Relaxed structures from a DFT study of randomly placed Ta atoms on Ir sites in Ir (Fm-3m); 2.9 per 100 lattice sites

They can include metastable forms, forms that only their symmetry keeps from distorting, and reference structures, such as a clean host or a free molecule. Many lattices were held, and may come from another functional. Learned potentials proposed many of the starting structures, and made any amorphous part.

A periodic cell (202 Ir and 6 Ta atoms), relaxed in PBEsol with the lattice free:
208
Lattice="3.8437 -9.6047 9.6053 3.8402 -7.6859 -11.527 13.4403 5.7606 0.0026" pbc="T T T"
Ir 5.799 -7.675 -9.613
Ir 7.668 -5.762 -9.581
Ir 11.537 -5.752 -9.599
Ir 9.609 -3.838 -9.602
Ir 13.437 -3.841 -9.606
Ir 17.272 -3.848 -9.586
Ir 15.364 -1.93 -9.602
Ir 5.748 -9.607 -7.677
Ir 9.605 -9.607 -7.679
Ir 3.824 -7.688 -7.668
Ir 7.684 -7.693 -7.681
Ir 11.538 -7.687 -7.667
Ir 5.783 -5.764 -7.698
Ir 9.605 -5.765 -7.683
Ir 13.441 -5.768 -7.684
Ir 17.283 -5.778 -7.683
Ir 15.363 -3.867 -7.697
Ir 7.684 -3.822 -7.665
Ir 11.525 -3.842 -7.686
Ir 13.443 -1.925 -7.68
Ir 15.355 -0.005 -7.678
Ir 9.599 -11.531 -5.763
Ir 7.682 -9.605 -5.767
Ir 5.758 -7.692 -5.765
Ir 9.601 -7.689 -5.763
Ir 13.444 -7.684 -5.761
Ir 17.282 -7.683 -5.766
Ir 3.845 -5.782 -5.788
Ir 15.362 -5.766 -5.759
Ir 1.921 -3.846 -5.766
Ir 5.755 -3.843 -5.761
Ir 9.607 -3.847 -5.767
Ir 13.441 -3.847 -5.768
Ir 7.702 -1.936 -5.802
Ir 11.521 -1.923 -5.763
Ir 13.435 -0.001 -5.759
Ir 5.781 -11.535 -5.744
Ir 11.547 -9.605 -5.743
Ir 11.501 -5.769 -5.745
Ir 7.676 -5.747 -5.744
Ir 17.262 -3.847 -5.736
Ir 15.359 -1.902 -5.739
Ir 3.85 -3.846 -3.855
Ir 7.697 0.003 -3.871
Ir 9.605 -13.445 -3.842
Ir 7.682 -11.524 -3.847
Ir 11.506 -11.508 -3.837
Ir 15.367 -11.526 -3.84
Ir 5.779 -9.629 -3.844
Ir 9.605 -9.609 -3.846
Ir 13.445 -9.61 -3.838
Ir 17.283 -9.606 -3.837
Ir 3.847 -7.68 -3.836
Ir 7.682 -7.691 -3.848
Ir 11.524 -7.689 -3.835
Ir 15.358 -7.688 -3.847
Ir 19.198 -7.691 -3.835
Ir 5.761 -5.763 -3.845
Ir 9.604 -5.769 -3.841
Ir 13.443 -5.767 -3.846
Ir 17.28 -5.772 -3.84
Ir 11.502 -3.868 -3.843
Ir 7.678 -3.844 -3.84
Ir 15.361 -3.845 -3.842
Ir 5.788 -1.906 -3.844
Ir 9.6 -1.925 -3.844
Ir 13.441 -1.93 -3.847
Ir 11.52 -0.007 -3.838
Ta 15.354 -0.009 -3.848
Ir 13.436 1.916 -3.84
Ta 3.84 -1.989 -1.965
Ir 9.586 -15.354 -1.92
Ir 7.661 -13.414 -1.918
Ir 11.525 -13.441 -1.922
Ir 15.388 -13.417 -1.925
Ir 5.756 -11.526 -1.918
Ir 9.6 -11.53 -1.921
Ir 13.442 -11.531 -1.921
Ir 17.292 -11.524 -1.922
Ir 7.685 -9.607 -1.92
Ir 11.52 -9.603 -1.913
Ir 15.361 -9.605 -1.924
Ir 19.204 -9.609 -1.912
Ir 5.765 -7.686 -1.923
Ir 9.604 -7.69 -1.92
Ir 13.441 -7.685 -1.919
Ir 17.279 -7.69 -1.916
Ir 3.839 -5.784 -1.942
Ir 7.702 -5.795 -1.925
Ir 11.525 -5.769 -1.919
Ir 15.361 -5.763 -1.922
Ir 13.449 -3.852 -1.924
Ir 1.919 -3.845 -1.922
Ir 5.77 -3.847 -1.917
Ir 9.597 -3.845 -1.918
Ir 17.285 -3.845 -1.92
Ir 11.537 -1.969 -1.939
Ir 7.696 -1.92 -1.936
Ir 15.352 -1.919 -1.919
Ir 5.747 -0.015 -1.923
Ir 9.598 -0.005 -1.92
Ir 13.412 -0.028 -1.921
Ir 11.521 1.916 -1.924
Ir 13.422 3.842 -1.937
Ir 7.668 -15.352 0.005
Ir 9.599 -13.44 0.003
Ir 7.681 -11.521 0.005
Ir 11.523 -11.53 0.001
Ir 15.347 -11.486 0.019
Ir 5.762 -9.602 -0.006
Ir 9.604 -9.611 0.002
Ir 13.437 -9.603 0.001
Ir 17.287 -9.609 0.006
Ir 3.845 -7.677 -0.006
Ir 7.688 -7.694 -0.002
Ir 11.524 -7.686 0.001
Ir 15.36 -7.684 -0.004
Ir 19.199 -7.686 0.014
Ir 5.782 -5.765 0.019
Ir 9.609 -5.762 -0.003
Ir 13.446 -5.767 0.003
Ir 17.284 -5.77 -0.003
Ir 7.691 -3.86 0.002
Ir 15.365 -3.867 0.014
Ir 3.833 -3.849 -0.006
Ir 11.521 -3.845 -0.001
Ir 1.943 -1.896 0.017
Ir 5.74 -1.918 0.002
Ir 9.585 -1.925 0.002
Ir 13.44 -1.933 0
Ir 0.01 -0.001 0.002
Ir 7.669 -0.001 0.004
Ir 11.494 -0.008 0.024
Ir 15.354 -0.006 0.001
Ta 3.847 0.127 0.002
Ir 5.785 1.947 0.021
Ir 9.598 1.922 0.001
Ir 13.421 1.898 -0.002
Ir 11.537 3.84 -0.002
Ir 7.684 -13.449 1.926
Ir 5.76 -11.5 1.905
Ir 9.597 -11.528 1.926
Ir 13.446 -11.526 1.922
Ir 7.687 -9.603 1.922
Ir 11.52 -9.599 1.922
Ir 15.34 -9.6 1.905
Ir 5.762 -7.687 1.919
Ir 9.61 -7.683 1.922
Ir 13.439 -7.68 1.924
Ir 17.282 -7.688 1.922
Ir 3.835 -5.784 1.935
Ir 7.704 -5.787 1.915
Ir 11.527 -5.764 1.923
Ir 15.365 -5.766 1.92
Ir 1.911 -3.844 1.912
Ir 5.765 -3.847 1.921
Ir 9.607 -3.842 1.922
Ir 13.443 -3.845 1.925
Ir 17.282 -3.84 1.919
Ir 11.518 -1.925 1.921
Ir 15.376 -1.946 1.917
Ir 5.754 -0.009 1.919
Ir 9.591 -0.005 1.924
Ir 13.418 -0.028 1.918
Ta 11.527 1.923 1.938
Ta 3.837 -1.984 1.968
Ir 7.672 -1.959 1.956
Ir 7.684 -11.522 3.842
Ir 5.764 -9.61 3.845
Ir 9.605 -9.602 3.844
Ir 13.452 -9.6 3.841
Ir 3.847 -7.682 3.842
Ir 7.666 -7.67 3.81
Ir 11.524 -7.681 3.845
Ir 15.378 -7.686 3.819
Ir 5.758 -5.763 3.846
Ir 9.608 -5.763 3.842
Ir 13.442 -5.764 3.847
Ir 17.266 -5.769 3.819
Ir 3.832 -3.847 3.844
Ir 7.684 -3.85 3.847
Ir 11.523 -3.823 3.826
Ir 15.357 -3.846 3.845
Ir 9.599 -1.923 3.849
Ir 13.44 -1.919 3.842
Ir 11.519 0.001 3.848
Ir 15.36 -0.007 3.848
Ir 7.683 -5.74 5.741
Ir 17.273 -3.84 5.738
Ir 5.753 -11.53 5.761
Ir 7.686 -9.611 5.764
Ir 5.774 -7.687 5.765
Ir 9.604 -7.683 5.763
Ir 13.449 -7.685 5.765
Ir 3.848 -5.79 5.787
Ir 11.526 -5.768 5.768
Ir 15.349 -5.741 5.77
Ir 9.606 -3.848 5.767
Ir 13.442 -3.846 5.764
Ir 11.526 -1.945 5.781
Ir 15.355 -1.917 5.759
Ir 5.778 -9.615 7.693
Ir 3.832 -7.664 7.692
Ir 7.69 -7.685 7.684
Ta 11.527 -7.676 7.675
Ir 9.603 -5.761 7.683
Ir 13.443 -5.765 7.686
Ir 15.391 -3.799 7.67

A periodic cell (202 Ir and 6 Ta atoms), relaxed in PBEsol with the lattice free:
208
Lattice="3.8395 -7.6839 -11.5267 -11.5239 3.8426 -7.6868 7.6805 11.5253 -3.8414" pbc="T T T"
Ir -1.943 3.861 -21.133
Ir -0.005 5.763 -21.129
Ir -5.787 -1.903 -19.214
Ir -3.842 0 -19.208
Ir -1.938 1.927 -19.196
Ir -3.848 3.839 -19.209
Ir -0.001 3.839 -19.217
Ir -1.923 5.758 -19.216
Ir 1.897 5.778 -19.172
Ir -0.008 7.687 -19.209
Ir -5.768 -3.842 -17.292
Ir -7.691 -1.924 -17.29
Ir -3.847 -1.923 -17.285
Ir -5.767 0.001 -17.289
Ir -1.946 -0.004 -17.26
Ir -3.841 1.919 -17.291
Ir -0.007 1.92 -17.298
Ir 3.843 1.92 -17.289
Ir -1.922 3.843 -17.294
Ir 1.917 3.838 -17.288
Ir 5.753 3.841 -17.29
Ir -3.85 5.762 -17.297
Ir -0.007 5.762 -17.292
Ir 3.842 5.767 -17.288
Ir -1.948 7.686 -17.311
Ir 1.917 7.683 -17.291
Ir -0.009 9.607 -17.294
Ir -3.843 -3.856 -15.383
Ir -0.002 -3.837 -15.362
Ir -5.767 -1.923 -15.371
Ir 1.922 -1.924 -15.374
Ir -7.706 0 -15.396
Ir -3.849 0 -15.371
Ir 0.021 0.001 -15.393
Ir 3.84 -0.003 -15.369
Ir -5.763 1.922 -15.38
Ir -1.922 1.92 -15.368
Ir 1.918 1.926 -15.369
Ir 5.76 1.923 -15.366
Ir -0.003 3.839 -15.367
Ir 3.84 3.842 -15.369
Ir 7.684 3.84 -15.368
Ir -3.85 3.863 -15.398
Ir -1.921 5.747 -15.394
Ir 1.917 5.764 -15.369
Ir 5.762 5.761 -15.367
Ir -3.842 7.686 -15.373
Ir -0.024 7.666 -15.368
Ir 3.833 7.689 -15.364
Ir -1.92 9.605 -15.37
Ir 1.924 9.587 -15.422
Ir -1.924 -1.902 -15.345
Ir -1.906 -3.842 -13.472
Ir 1.924 -3.839 -13.45
Ir -5.759 0.023 -13.472
Ir 1.917 -0.001 -13.451
Ir -7.666 1.907 -13.452
Ir 3.841 1.923 -13.452
Ir -5.765 3.843 -13.452
Ir -1.944 3.814 -13.475
Ir 1.921 3.846 -13.45
Ir -3.839 5.761 -13.451
Ir 3.846 5.767 -13.456
Ir -5.78 7.68 -13.466
Ta 1.921 7.682 -13.45
Ir 5.753 7.68 -13.451
Ir -3.855 9.599 -13.452
Ir 0.002 9.613 -13.47
Ir -1.937 11.549 -13.454
Ir -0.022 -5.763 -13.429
Ir -3.842 -1.917 -13.448
Ir 0.004 -1.924 -13.447
Ir 3.844 -1.901 -13.431
Ir -9.598 0.002 -13.447
Ir -1.922 -0.005 -13.448
Ir 5.763 0 -13.447
Ir -3.844 1.921 -13.447
Ir 0.001 1.927 -13.449
Ir 7.676 1.919 -13.438
Ir 5.784 3.821 -13.446
Ir 9.596 3.843 -13.443
Ir -0.004 5.764 -13.447
Ir 7.675 5.761 -13.449
Ir -1.924 7.68 -13.447
Ir -9.614 1.947 -11.567
Ir -5.781 5.764 -11.55
Ta -1.933 9.662 -11.588
Ir 1.918 -5.764 -11.531
Ir 0.018 -3.861 -11.526
Ir 3.842 -3.841 -11.53
Ir -1.924 -1.919 -11.526
Ir 1.919 -1.921 -11.53
Ir 5.762 -1.921 -11.524
Ir -7.685 0 -11.535
Ta -3.838 -0.002 -11.535
Ir 0.002 0.002 -11.528
Ir 3.84 -0.003 -11.532
Ir -5.764 1.91 -11.525
Ir -1.904 1.921 -11.547
Ir 1.921 1.922 -11.527
Ir 5.754 1.921 -11.529
Ir -3.848 3.843 -11.529
Ir 3.844 3.844 -11.534
Ir 7.681 3.84 -11.521
Ir -7.706 3.864 -11.533
Ir 0.023 3.862 -11.522
Ir 1.932 5.74 -11.528
Ir -1.926 5.756 -11.529
Ir 5.761 5.759 -11.529
Ir 9.59 5.768 -11.53
Ir -3.817 7.695 -11.52
Ir -0.021 7.686 -11.515
Ir 3.832 7.666 -11.511
Ir 7.67 7.689 -11.531
Ir -5.755 9.603 -11.52
Ir 1.908 9.604 -11.535
Ir -3.852 11.534 -11.524
Ir -0.008 11.532 -11.508
Ir -1.926 13.448 -11.521
Ir 1.922 -3.843 -9.607
Ir -3.831 -1.919 -9.599
Ir -0.004 -1.942 -9.632
Ir 3.836 -1.916 -9.606
Ir -5.773 -0.014 -9.607
Ir -1.904 0.016 -9.607
Ir 1.917 -0.001 -9.607
Ir 5.753 -0.001 -9.606
Ir -7.691 1.924 -9.616
Ir -3.846 1.933 -9.634
Ir -0.006 1.923 -9.603
Ir 3.861 1.912 -9.629
Ir -9.606 3.843 -9.604
Ir -5.784 3.817 -9.603
Ir -1.922 3.848 -9.607
Ir 1.949 3.796 -9.583
Ir 5.758 3.84 -9.613
Ir -7.662 5.766 -9.586
Ir -3.853 5.753 -9.604
Ir 0.013 5.782 -9.622
Ir 3.837 5.759 -9.606
Ir 7.679 5.764 -9.604
Ir -5.757 7.682 -9.608
Ir 1.918 7.693 -9.607
Ir 5.78 7.691 -9.587
Ir -7.678 9.603 -9.605
Ir -3.826 9.601 -9.615
Ir -0.024 9.597 -9.607
Ir 3.81 9.587 -9.608
Ir -1.923 11.522 -9.605
Ir 1.934 11.555 -9.584
Ir -0.001 13.449 -9.599
Ta -1.933 7.624 -9.543
Ir -1.9 -1.937 -7.688
Ir 1.918 -1.919 -7.69
Ir -3.843 -0.002 -7.691
Ir 0.013 0.002 -7.664
Ir 3.842 -0.003 -7.686
Ta -5.752 1.927 -7.682
Ir -1.922 1.926 -7.681
Ir 1.921 1.918 -7.681
Ir 5.755 1.923 -7.687
Ir -7.688 3.837 -7.681
Ir -0.004 3.839 -7.684
Ir 3.842 3.843 -7.682
Ir -3.841 3.858 -7.666
Ir -5.768 5.762 -7.687
Ir -1.898 5.777 -7.674
Ir 1.917 5.758 -7.685
Ir 5.739 5.758 -7.706
Ir -3.851 7.686 -7.686
Ir 0.003 7.678 -7.678
Ir 3.84 7.679 -7.687
Ir 7.676 7.689 -7.687
Ir -1.922 9.609 -7.685
Ir 5.761 9.61 -7.682
Ir -0.007 11.523 -7.684
Ir 3.849 11.525 -7.68
Ir 1.93 9.579 -7.649
Ir 0.003 -1.918 -5.764
Ir -1.924 -0.003 -5.767
Ir 1.915 0.006 -5.771
Ir -3.836 1.921 -5.765
Ta -0.001 1.924 -5.761
Ir 3.835 1.923 -5.769
Ir -5.758 3.847 -5.764
Ir 1.917 3.844 -5.765
Ir -3.866 5.782 -5.766
Ir 0.006 5.755 -5.755
Ir 3.867 5.781 -5.758
Ir -1.92 7.684 -5.762
Ir 5.762 7.682 -5.761
Ir 3.845 9.61 -5.763
Ir 5.765 11.528 -5.766
Ir -1.926 3.818 -5.73
Ir 1.946 7.678 -5.737
Ir 7.678 9.592 -5.744
Ir -0.003 0.007 -3.842
Ir -5.757 1.916 -3.844
Ir -1.897 1.921 -3.817
Ir 1.924 1.921 -3.843
Ir 0.01 3.84 -3.837
Ir 3.843 3.844 -3.84
Ir 1.925 5.763 -3.841
Ir 3.845 7.684 -3.837
Ir 5.738 9.628 -3.84
Ir 0 1.924 -1.921
Ir 1.924 3.843 -1.916
Ir -0.003 0 -0.001

A periodic cell (202 Ir and 6 Ta atoms), relaxed in PBEsol with the lattice free:
208
Lattice="-0.0011 11.5185 -7.6792 -0.0003 -7.6809 -11.5214 -15.3763 0.0009 -0.0009" pbc="T T T"
Ir -11.562 1.899 -17.284
Ir -7.661 1.937 -17.281
Ir -3.822 1.895 -17.281
Ir -0.024 1.937 -17.278
Ir -13.459 3.828 -17.288
Ir -9.611 3.837 -17.283
Ir -5.766 3.839 -17.286
Ta -1.923 3.834 -17.285
Ir -13.456 -1.924 -15.355
Ir -11.535 -0.008 -15.359
Ir -7.689 0 -15.36
Ir -3.842 -0.002 -15.36
Ir 0 -0.004 -15.363
Ir -13.459 1.926 -15.359
Ir -9.612 1.902 -15.384
Ir -5.762 1.924 -15.358
Ir -1.925 1.921 -15.359
Ir -11.538 3.838 -15.361
Ir -7.684 3.845 -15.359
Ir -3.841 3.839 -15.362
Ir -0.007 3.838 -15.36
Ir -13.492 5.742 -15.38
Ir -9.63 5.738 -15.363
Ir -5.728 5.748 -15.38
Ir -1.907 5.74 -15.36
Ir -1.921 -3.823 -13.467
Ir -13.458 0.004 -13.454
Ir -13.461 -3.844 -13.445
Ir -9.612 -3.84 -13.441
Ir -5.762 -3.847 -13.437
Ir -11.534 -1.92 -13.436
Ir -7.666 -1.898 -13.434
Ir -3.849 -1.923 -13.435
Ir -0.015 -1.921 -13.421
Ir -9.615 0.003 -13.443
Ir -5.757 0.007 -13.446
Ir -1.924 -0.016 -13.428
Ir -11.535 1.938 -13.429
Ir -7.691 1.895 -13.428
Ir -3.838 1.921 -13.449
Ir -0.001 1.912 -13.448
Ir -13.443 3.835 -13.419
Ir -9.611 3.842 -13.441
Ir -5.786 3.84 -13.424
Ir -1.92 3.835 -13.437
Ir -15.375 5.76 -13.439
Ir -11.558 5.765 -13.42
Ir -7.69 5.763 -13.437
Ir -3.826 5.764 -13.415
Ir -5.761 7.673 -13.442
Ir -13.457 -5.758 -11.517
Ir -9.607 -5.775 -11.536
Ir -5.764 -5.773 -11.539
Ir -1.927 -5.756 -11.513
Ir 0 -3.851 -11.52
Ir -11.534 -3.843 -11.526
Ir -7.69 -3.843 -11.516
Ir -3.841 -3.847 -11.52
Ir -13.476 -1.92 -11.548
Ir -9.632 -1.923 -11.547
Ir -5.748 -1.922 -11.544
Ir -1.901 -1.918 -11.541
Ir -15.375 0.006 -11.52
Ir -11.534 0.006 -11.524
Ir -7.69 0.001 -11.514
Ir -3.845 0.005 -11.519
Ir -13.477 1.897 -11.517
Ir -9.608 1.936 -11.535
Ir -5.746 1.914 -11.533
Ir -1.922 1.917 -11.52
Ir -15.374 3.834 -11.525
Ir -11.535 3.839 -11.519
Ir -7.691 3.836 -11.525
Ir -3.844 3.834 -11.525
Ir -5.769 5.743 -11.505
Ir -13.453 5.763 -11.519
Ta -9.612 5.758 -11.516
Ir -1.924 5.759 -11.526
Ir -15.372 7.678 -11.519
Ir -11.54 7.679 -11.515
Ir -7.684 7.684 -11.521
Ir -3.848 7.68 -11.518
Ir -11.538 -5.76 -9.598
Ta -7.685 -5.761 -9.6
Ir -3.847 -5.766 -9.601
Ir -0.003 -5.764 -9.605
Ir -13.433 -3.821 -9.603
Ir -9.622 -3.841 -9.612
Ir -5.773 -3.815 -9.611
Ir -1.926 -3.837 -9.604
Ir -11.552 -1.904 -9.599
Ir -7.685 -1.928 -9.605
Ir -3.826 -1.907 -9.604
Ir 0 -1.926 -9.6
Ir -13.458 -0.005 -9.599
Ir -9.608 -0.009 -9.598
Ir -5.765 -0.005 -9.596
Ir -1.924 -0.002 -9.597
Ir -11.534 1.899 -9.622
Ir -7.691 1.92 -9.594
Ir -3.84 1.915 -9.601
Ir -0.001 1.915 -9.599
Ir -13.456 3.844 -9.601
Ir -9.609 3.836 -9.608
Ir -5.766 3.834 -9.603
Ir -1.923 3.839 -9.602
Ir -11.533 5.754 -9.598
Ir -7.667 5.753 -9.616
Ir -3.845 5.753 -9.596
Ir -0.015 5.755 -9.627
Ir -13.459 7.676 -9.592
Ir -9.613 7.672 -9.603
Ir -5.761 7.678 -9.599
Ir -1.924 7.655 -9.612
Ir -11.533 9.617 -9.621
Ir -7.691 9.575 -9.622
Ir -3.843 9.603 -9.595
Ir -0.003 9.596 -9.592
Ir -11.53 -3.838 -7.68
Ir -7.689 -3.848 -7.656
Ir -3.842 -3.835 -7.683
Ir -0.005 -3.839 -7.681
Ir -13.455 -1.92 -7.674
Ta -9.598 -1.914 -7.686
Ta -5.78 -1.921 -7.671
Ir -1.922 -1.921 -7.675
Ir -11.534 0.003 -7.68
Ir -7.684 0 -7.682
Ir -3.848 -0.004 -7.678
Ir 0 0 -7.68
Ir -13.473 1.942 -7.684
Ir -9.634 1.918 -7.66
Ir -5.743 1.943 -7.686
Ir -1.904 1.938 -7.683
Ir -11.531 3.834 -7.68
Ir -7.691 3.831 -7.679
Ir -3.841 3.833 -7.68
Ir 0 3.836 -7.679
Ir -13.478 5.751 -7.661
Ir -9.613 5.76 -7.679
Ir -5.748 5.757 -7.661
Ir -1.92 5.755 -7.678
Ir -11.533 7.678 -7.688
Ir -7.692 7.678 -7.687
Ir -3.841 7.68 -7.683
Ir -0.001 7.681 -7.679
Ir -13.46 9.592 -7.692
Ir -9.611 9.613 -7.66
Ir -5.764 9.594 -7.684
Ir -1.924 9.597 -7.689
Ir -11.542 11.515 -7.678
Ir -13.457 -3.838 -5.764
Ir -9.615 -3.837 -5.759
Ir -11.535 -1.923 -5.764
Ir -3.845 -1.915 -5.764
Ir 0 -1.916 -5.762
Ir -13.457 0.008 -5.764
Ir -9.613 0.006 -5.756
Ir -5.765 0.004 -5.762
Ir -1.924 0.003 -5.763
Ir -11.54 1.917 -5.752
Ir -7.665 1.903 -5.759
Ir -3.842 1.922 -5.756
Ir -13.455 3.841 -5.758
Ir -9.607 3.841 -5.762
Ir -5.768 3.837 -5.755
Ir -1.918 3.841 -5.757
Ir -15.374 5.772 -5.767
Ta -11.535 5.761 -5.768
Ir -7.69 5.757 -5.764
Ir -3.844 5.764 -5.763
Ir -13.435 7.659 -5.759
Ir -9.612 7.682 -5.763
Ir -5.79 7.665 -5.759
Ir -1.919 7.679 -5.758
Ir -1.922 -3.815 -5.74
Ir -7.686 -1.906 -5.74
Ir -0.023 1.903 -5.749
Ir -13.498 -1.902 -3.827
Ir -9.635 -1.916 -3.824
Ir -5.721 -1.903 -3.822
Ir -1.902 -1.921 -3.818
Ir -11.538 0 -3.845
Ir -7.687 -0.004 -3.838
Ir -3.841 0.002 -3.839
Ir -0.002 0.005 -3.835
Ir -13.454 1.924 -3.842
Ir -9.609 1.941 -3.821
Ir -5.766 1.94 -3.82
Ir -1.925 1.914 -3.836
Ir -15.373 3.847 -3.848
Ir -11.537 3.846 -3.845
Ir -7.69 3.846 -3.835
Ir -3.842 3.849 -3.845
Ir -9.614 5.76 -3.841
Ir -5.765 5.761 -3.842
Ir -1.918 5.763 -3.844
Ir -13.442 0.003 -1.936
Ir -9.608 -0.002 -1.918
Ir -5.786 0.004 -1.937
Ir -1.919 0.001 -1.916
Ir -11.555 1.904 -1.92
Ir -7.693 1.925 -1.922
Ir -3.817 1.922 -1.939
Ir -0.001 1.925 -1.923
Ir -7.683 0.003 0
Ir -3.842 0 -0.003
Ir -0.002 0.003 -0.003
